We ran PBEsol on the band of the skeletal bend at N bonded to two C and Hf (mixed with the skeletal bend at Hf bonded to five N; 3 modes per cell) at the reacting site after the step N-H* + Hf(NEtMe)4 → N-Hf(NEtMe)3* + HNEtMe on (NH2 + H)/Si(100)-(2×1) with one pair on every dimer and all pairs oriented alike along the row (1.2 nm² surface cell) (remark: the product may have lower forms) and found that its harmonic vibrational frequency (intensity-weighted average) is 412 cm^-1.
We ran r2SCAN on an O vacancy near the interface of Hf0.5Zr0.5O2/SiO2 on the (001) surface of Si (depth 0.1 Å in the amorphous Hf0.5Zr0.5O2, from interface 2 (the first interface between SiO2 and Hf0.5Zr0.5O2)) (remark: one site in one model; shallow levels aren't counted; the defect moves or rebonds away from this site; includes a wider rearrangement of the stack; a lower state of another sort isn't counted; a lower structure may be missing) and found that its equilibrium charge state at EF = E_VBM of Si is 2 e and its most stable charge state for a Fermi level at the Si conduction-band edge is 0.00 e.
We ran r²SCAN+rVV10 on the reaction Si-C + CH3OH → Si-OCH3 + H-C of one molecule with one Si-C bond in hydrogenated amorphous silicon carbide (SiC:H) with 42% H (modelled as Si40C44H60) (at one 1.88 Å bond picked as typical, with the attacked Si bonded to 3 C and 1 Si, and the leaving C to 2 H and 2 Si at angles of 101°, 113° and 116° to the bond) (remark: not checked against measurements; the glass is a bond-switching model) and found that its insertion energy of the intact molecule from the gas phase to a site beside the bond in the empty glass is -0.05 eV.
When Si diffusion along the Σ17 (530)[001] symmetric tilt grain boundary in bcc Mo is calculated with RPBE (remark: the same calculation in r2SCAN missed its lab check), the Si_Mo–V_Mo pair migration barrier along [001] is 1.54 eV, the Si_Mo–V_Mo pair migration barrier along [3-50] is 1.93 eV, the diffusion barrier of the Si interstitial or interstitialcy along [001] is 1.64 eV and the diffusion barrier of the Si interstitial or interstitialcy along [3-50] is 2.25 eV.
We ran r²SCAN+rVV10 on a shorted capacitor of wurtzite Zn0.67Mg0.33O (0001) between Zr(0001) electrodes (8 cation planes thick, ordered alloy with zigzag chains of the rarer cation, hcp Zr strained to fit the film, single domain, planes counted from the interface that the polarization points away from) (remark: not checked against measurements; an interface reacted) and found that its plane-resolved DOS at E = EF in cation plane no. 7 is 0.024 per eV per cation and its plane-resolved DOS at E = EF in cation plane no. 8 is 0.057 per eV per cation.
When CH2CHCH adsorbed on Al/Cu-terminated θ-CuAl2(101) is calculated with RPBE//rev-vdW-DF2 (remark: the same calculation in rev-vdW-DF2 missed its lab check), the formation energy relative to CH4(g) and H2(g) is 4.07 eV.
When a W–Y defect pair (WHf–YHf) in HfZrO4 (HZO) [Pc] (polar orthorhombic phase, Hf and Zr in alternate (001) planes, charge -1, spin 1, about C1 symmetry, nucleus: O with 1 W at 2.06 Å, 2 Zr at 2.11 to 2.22 Å and 1 Y at 2.35 Å, 2.06 Å from the atom with the most spin) is calculated with PBEsol on HSE06 geometries, the Fermi contact hyperfine coupling a_iso of ¹⁷O is 1.41 MHz, the electron–nuclear dipolar coupling constant T for ¹⁷O (A∥ = A_iso + 2T) is 2.53 MHz, the electric quadrupole interaction constant eQV_zz/h of O-17 is -2.58 MHz and the Voronoi spin population of the atom is 0.069 electrons.
When a S–F defect pair (S_O–F_i) in baddeleyite-type hafnium oxide (charge 0, spin 1/2, on the O site with 3 Hf at a mean 2.08 Å, about C1 symmetry, nucleus: O with 4 Hf at 2.16 to 2.31 Å, 2.94 Å from the atom with the most spin) is calculated with HSE06 (remark: this charge is never the stable one), the oxygen-17 hyperfine interaction tensor eigenvalue closest to zero is -6.90 MHz, the principal component of A(¹⁷O) with the second-largest magnitude is -6.98 MHz, the largest-magnitude principal value of the ¹⁷O hyperfine tensor is -16.1 MHz and the core contribution to the ¹⁷O Fermi contact term is 2.27 MHz.
We ran PBEsol on r²SCAN+rVV10 geometries on a short-circuited Rh(110)/Hf0.5Zr0.5O2(100)/Rh(110) capacitor with a tetragonal (P42/nmc) film (8 cation planes thick, ordered alloy, clamped to the polar phase's lattice, pseudocubic indices, fourfold axis in the plane along the polar phase's long axis, fcc Rh strained to fit the film, abrupt single-domain model) (remark: not checked against measurements; the film didn't stay uniform, so its phase and any polarization are only the starting ones) and found that its energy difference ΔE with respect to the equivalent polar-film capacitor is 62 meV per formula unit.
When the gas-phase activation of HF by Rh(Me-amd)(CO)2 to give the oxidative addition product RhH(Me-amd)F(CO)2 (Me-amd: N,N'-dimethylacetamidinate) is calculated with ωB97X-D3(BJ) (remark: a species has a lower, rearranged form), the net atomic charge of Rh in the product from Hirshfeld population analysis is 0.42 e.
We ran harmonic transition-state theory on RPBE//rev-vdW-DF2 on the reaction Si2H6* → 2 SiH3* on Rh(211) precovered with 5.6 Cl per nm² (1.07 nm² cell) (remark: an adsorbed state may be short-lived; the path may rise further; only an estimate, as no saddle converged) and found that its log10 of the reverse rate coefficient in s⁻¹ per surface site at 300 °C, for unit coverages of the reacting species is -14.2.
We ran HSE06 on a C–S defect pair (CB–SN) in cubic boron nitride (minimum-energy configuration at every charge state) (remark: the pair may not be bound; not checked against measurements) and found that its defect level E(+2/+1) − Ev, hydrostatic strain with ΔV/V₀ = -1.5% is 4.088 eV, its defect level E(+2/+1) − Ev, hydrostatic strain with ΔV/V₀ = +1.5% is 4.017 eV, its Ev-referenced +2/+1 charge-state transition energy at -2% biaxial strain in the (001) plane, most favourable orientation is 4.002 eV, its Ev-referenced +2/+1 charge-state transition energy at +2% biaxial strain in the (001) plane, most favourable orientation is 3.779 eV, its Fermi level above EV at which the stable charge state changes between +2 and +1, for the lowest-energy defect orientation at -1% strain under uniaxial stress along [110] is 3.977 eV and its Fermi level above EV at which the stable charge state changes between +2 and +1, for the lowest-energy defect orientation at +1% strain under uniaxial stress along [110] is 3.940 eV.
We ran r2SCAN on an O atom (bonded to 1 In, 1 Ga and 1 Zn at 1.78 to 2.02 Å) in a-InGaZnO (In:Ga:Zn = 1:2:1) (undefected host, quenched structure no. 6) (remark: such values missed their lab check; a learned potential made the glass) and found that its C_Q(¹⁷O) is 6.10 MHz and its quadrupolar asymmetry is 0.68.
When the reaction HfH(cyclo[CCHCHCHCH])CpCl* → HfH(cyclo[CCHCHCHCH])Cl* + (Cp)* on Hf/N-terminated HfN(100) is calculated with rev-vdW-DF2 (remark: this method puts whole depositions too far uphill), the ΔE_rxn (species adsorbed separately) is -0.05 eV.
We ran r²SCAN+rVV10 on O3 adsorbed on α-cristobalite SiO2(101) with 4.9 NH2 per nm² (coverage 0.61 per nm², reacted: split into NOH2 (with NH2 from the surface, unbound) and O2 (on Si), 1 O-O bond opened) (remark: not checked against measurements; the surface is metastable, as it has a lower form; other products may be lower) and found that its reactive adsorption energy E_ads vs. gas-phase adsorbate (more negative = stronger binding) is -1.33 eV.
We ran LAK on r²SCAN geometries on heavily Si-doped InAlP2 (P-4m2) with 3.12% substitution on the In sublattice (3.4×10²⁰ cm⁻³) (ordered alloy, neutral dopants in a periodic supercell, undoped r2SCAN lattice parameters, without SOC) (remark: not checked against measurements) and found that its EF relative to the CB edge (undoped host, rigid bands, equal number of added electrons) is 0.172 eV and its DOS at the Fermi level in the rigid-band approximation (undoped host, same electron density) is 3.7e+21 per eV per cm³.
When Fe on Ga's site next to In on Ga's site in wurtzite GaN [P63mc] (charge +1, spin 2, about Cs symmetry, nucleus: Ga with 4 N at 1.93 to 1.96 Å, 3.24 Å from the atom with the most spin, mean of 2 alike) is calculated with PBEsol on HSE06 geometries, the nuclear quadrupole coupling constant (NQCC) of gallium-69 is 11.3 MHz and the Voronoi spin population of the atom is 0.017 electrons.
When Sb replacing Cd (SbCd) in zinc-blende cadmium telluride [F-43m] (M_tot = 0 μ_B at q = +1, M_tot = 1 μ_B at q = 0) is calculated with HSE06 (remark: from an extrapolated curve; such values missed their lab check), the relaxation energy in charge state 0, from the equilibrium geometry of charge state +1 is 0.73 eV.
We ran LC-ωPBE-D3(BJ)/SMD//B3LYP-D4 with no outer waters on the formation of [Sc(C6H5O7)(H2O)4] and 3 H2O from aqueous [Sc(H2O)7]³⁺ and C6H5O7³⁻ (ligand, in any protonation state: citrate) (remark: the same calculation in ωB97M-V/SMD missed its lab check; the method's mean absolute error on like measurements is 10.4 log units) and found that its log K for binding at 25 °C is 33.2.
We ran HISS on Bi substituting for Al in rhombohedral LaAlO3 (total magnetization (μB): 0 for q = +2, 1 for q = +1) (remark: one charge is never the lowest (negative U); this method missed its lab check) and found that its (2+/+) level relative to the valence band maximum is 3.76 eV and its (2+/+) level's depth below the conduction band minimum is 2.40 eV.
When N substituting for the Si atom at a dangling-bond site (three Si back bonds) near the Si2N2O/Si(001) interface (1.0 Å deep in Si, measured from interface 2) is calculated with r2SCAN (remark: one site in one model; shallow levels aren't counted), the stable charge state throughout the Si band gap is 0.00 e.
We ran r2SCAN on a P–Sn defect pair (PIn–SnIn) in zinc-blende indium phosphide [F-43m] (charge +1, Cs symmetry, local vibrational mode: the 11th highest of 11, in a phonon gap) and found that its fraction of the mode's kinetic energy localized on the defect's P atom is 0.23, its fraction of the mode's kinetic energy on one P atom 2.26 Å from the defect P (larger fraction of 2 such atoms) is 0.16, its kinetic energy distribution (KED) fraction of the mode for P at 2.26 Å from the defect P (lower-share atom of 2) is 0.15, its modal KE fraction (nearby In, maximum of 3 values) is 0.07, its fraction of the mode's kinetic energy on a nearby In atom (2nd largest contribution among 3 such atoms) is 0.07 and its normalised kinetic energy distribution (KED) weight of the In atom contributing 3rd most to the mode out of 3 nearby is 0.03.
When a Sn–vacancy defect pair (SnGa–VGa) in zinc-blende gallium arsenide [F-43m] (charge -1, spin 1/2, about C1 symmetry, nucleus: As with 3 Ga at 2.45 to 2.46 Å, with the most spin) is calculated with PBEsol on HSE06 geometries (remark: probably depends on the cell's size; sensitive to the k-mesh; the isotropic part lacks core polarization; in a test radical the isotropic part was over 25% off the all-electron value), the ⁷⁵As isotropic hyperfine coupling constant a_iso is 270 MHz and the ⁷⁵As anisotropic hyperfine constant b (A∥ = a + 2b) is 95.3 MHz.
When the aqueous cleavage of the Si-B bond of SiH2(OH)-BH3⁻ (a cluster model of boron-doped silicon) by HF with H3O⁺ (3 additional explicit water molecules, 1 M preassociated etchant, direct pathway without adduct formation) is calculated with r²SCAN-D4/SMD//B3LYP-D4 (remark: this method missed its lab check), the Δ‡G at 25 °C (greatest increase from the reactants or any preceding local minimum) is 49.8 kJ mol⁻¹ and the log10 of the Eyring rate constant per bond (s⁻¹) at 25 °C and 1 M preassociated etchant is 4.1.
When a surface Si atom (bonded to 3 N, and to N of the adsorbate; 0.3 Å below the adsorbate-free surface's top heavy atom; one of 2 alike) beside intact adsorbed SiH(NMe2)3 on adsorbate-free β-Si3N4(0001) (areal coverage of 0.67 per square nanometer) is calculated with r²SCAN ΔSCF on r²SCAN+rVV10 geometries (remark: its lab check passed, but had no case like this; the surface is metastable, as it has a lower form; at best metastable, as a reacted form is lower), the binding energy Eb of the silicon 2p3/2 level with respect to the vacuum level of the surface without adsorbates (calibrated to one measured line) is 106.88 eV, the silicon 2p3/2 core-electron binding energy shift (ΔCEBE) from the same level in the substrate is 0.07 eV, the initial-state contribution to the Si 2p3/2 core-level shift relative to the substrate peak is 0.14 eV and the Si 2p3/2 XPS shift due to final-state effects, measured from the substrate's own peak is -0.07 eV.
When an antiparallel homobilayer of CaI2 in which the upper layer is offset from AbC CbA stacking by 5/12 of the long diagonal of the unit cell (sites lettered from the bottom, anions in capitals, AbC AcB is at 1/3) is calculated with r²SCAN+rVV10 (remark: not checked against measurements), the E_tot − E_tot(AbC AcB stacking) is 9.23 meV per unit cell, the interlayer distance between facing atomic planes is 3.563 Å and the electrostatic potential of the top vacuum region relative to the bottom one is -5.2 mV.
We ran G0W0@r²SCAN + r²SCAN relaxation energies on Rh replacing Ba (RhBa) in rhombohedral barium titanate (remark: less sure for a partly filled d or f shell; a charge may not be stable; the host's gap is unsure; not converged with the cell's size; not checked against measurements) and found that its (+/0) level relative to the valence band maximum is 2.54 eV.
When hydrogen transfer from adsorbed BH2N(C(CH3)(NCH3))(CH3) to the Ru(10-11) surface leaving adsorbed BHN(C(CH3)(NCH3))(CH3) is calculated with optB88-vdW//rev-vdW-DF2 (remark: the same calculation in rev-vdW-DF2 missed its lab check; a lower, chelated state may have been missed), the forward activation barrier from the adsorbed reactant is 0.21 eV.
We ran HSE06 on Tc on Zr's site in monoclinic ZrO2 [P21/c] (charge -3, spin 1, about C1 symmetry, nucleus: Zr with 7 O at 2.05 to 2.29 Å, 3.19 Å from the atom with the most spin) (remark: hardly checked against measurements for such a metal; this charge is never the stable one; the ground state is unsure; the isotropic part is numerically unsure by about 3 MHz; the isotropic part lacks core polarization) and found that its isotropic ⁹¹Zr HFCC is -5.96 MHz.
When a Ta–H defect pair (Ta_W–H_i) in tungstenite (tungsten disulfide) [P63/mmc] (2H, measured lattice constants, charge state 0, point group C2v) is calculated with HSE06, the mean H–W distance (defect H to 2 W neighbours) is 1.833 Å.
When the Si dangling bond with one Ge, one O and one Si neighbour near the interface of HfO2/SiO2 on (001)-oriented Si0.5Ge0.5 strained to Si (0.4 Å into the Si0.5Ge0.5 from interface 4, the lower (001) face of Si0.5Ge0.5 against SiO2, total charge 0, reaction: among the atoms of Si• + HF, a step that breaks Hf-F and forms Si-F) is calculated with r2SCAN (remark: one path at one site in one model; the reactants have a lower arrangement; the products have a lower arrangement; not checked against measurements), the total-energy change from initial to final state is 0.83 eV.
When a surface O atom (bonded to Ga and In, and to Zn of the adsorbate; 0.4 Å below the adsorbate-free surface's top heavy atom; one of 2 alike) beside the adsorbed product of the step O-H* + O-ZnEt* → (O)2Zn* + C2H6 (earlier: ZnEt2 binds at O-H and loses Et as C2H6) on InGaZnO4 (amorphous, 6.9 surface OH per nm²) (areal coverage of 0.86 per square nanometer) is calculated with HSE06 ΔSCF on r²SCAN+rVV10 geometries (remark: its lab check passed, but had no case like this; one small patch, and a learned potential made the glass; the surface is metastable, as it has a lower form; the product may have lower forms), the binding energy Eb of the oxygen 1s level with respect to the vacuum level of the surface without adsorbates (calibrated to one measured line) is 534.99 eV and the oxygen 1s core-electron binding energy shift (ΔCEBE) from the same level in the substrate is 0.46 eV.